HfU3N4 [Pm-3m] | PBEsol+SOC | net moment 0.28 μB per atom
Ag$_{2}$CrBr$_{6}$ [R$\bar{3}$], free-standing 2D crystal, 1-layer | r2SCAN+rVV10+SOC | net moment 0.23 μB per atom
GdSi (gadolinium monosilicide), (010) surface slab, ≈8-Å-thick layer | HSE06 | net moment 3.77 μB per atom
MnRhNiAl (110) surface [F$\bar{4}$3m], film 4.1 angstroms in thickness | r²SCAN | net moment 1.14 μB per atom
CeNi2Si2 [I4/mmm], (100) surface, 6.0 Å film | PBEsol+SOC | net moment 0.08 μB per atom
PdNi4Cu4 [I4/mmm], (001) surface, 3.5 Å film | optPBE-vdW | net moment 0.29 μB per atom
Fe$_{2}$CoPdNi$_{2}$, (100) surface slab, ca. 11 Å thick, in the ordered crystal's own setting, outermost Ni sites occupied by Au | HSE06 | net moment 1.61 μB per atom
Sc$_{2}$MnRh$_{3}$ (10$\bar{1}$0) surface [P$\bar{3}$m1], film 11.5 angstroms in thickness | PBEsol | net moment 0.74 μB per atom
LiCrSe$_{2}$ (11$\bar{2}$0) surface [R$\bar{3}$m], film 3.7 angstroms in thickness | PBEsol | net moment 0.75 μB per atom
MgCo$_{2}$O$_{3}$ [Immm] | HSE06 (remark: not the ground state) | net moment 1.00 μB per atom
Co$_{2}$Pt, (110) surface slab, ~7 Å slab cut parallel to {100} of the cubic parent structure, with Ni occupying the outermost Co sites | AM05 | net moment 0.92 μB per atom
Hf$_{2}$Co$_{3}$Ge, (10$\bar{1}$0) surface slab, ca. 9 Å thick, in the ordered crystal's own setting, outermost Co sites occupied by Mn | HSE06 | net moment 0.80 μB per atom
NpCu$_{2}$Ge$_{2}$ [I4/mmm] | EV93 | net moment 0.79 μB per atom
Ti$_{4}$TaCo$_{5}$ (101) surface [P4/mmm], film 11.4 angstroms in thickness | PBEsol | net moment 0.25 μB per atom
MoMnFeAl (110) surface [F$\bar{4}$3m], film 8.2 angstroms in thickness | rMS-RPBEl | net moment 0.50 μB per atom
double perovskite Ba$_{2}$YOsO$_{6}$ | OFR2 (remark: not the ground state) | net moment 0.30 μB per atom